Computed values

formula; symmetry; system; method; remark; result
TaMo2; P4/mmm; (110) surface, 6.7 Å film; HSE06; -; vacuum work function 4.72 eV
rock-salt zirconium carbide; -; Ag(Zr) center, 1 in 16; r2SCAN+D3(BJ)-ATM; -; energy of substitution 7.32 eV
1T-tin diselenide; -; Na(Sn) center, 1 in 9; rVV10; -; calculated energy gap between occupied and unoccupied states 0.000 eV
orthorhombic Rb2ZnGe; Cmcm, orthorhombic; -; HSE03; -; calculated smallest valence-to-conduction band gap at the same k-point 0.744 eV
rhombohedral MgCd4S3Se2; R3m, rhombohedral; (11-20) facet, 8.3 Å film; HSE06; -; "average nearest-neighbor distance 2.496 Å; film thickness t from the outermost nuclear positions 7.031 Å; smallest interatomic separation 2.374 Å"
orthorhombic LaHfNO2; I2_12_12_1, orthorhombic; Va(Hf)[0] center, 30-atom cell, from the pure elements; optPBE-vdW; doubtful: it includes the strain energy of another functional's geometry; energy of formation 12.72 eV
tetragonal CaNi4Sb2; I4/mcm, tetragonal; (100) facet, 7.6 Å film; PBEsol; -; vacuum work function 4.44 eV
LaZr2Ga2; I4/mmm; -; r2SCAN; -; heat of formation -0.49 eV/atom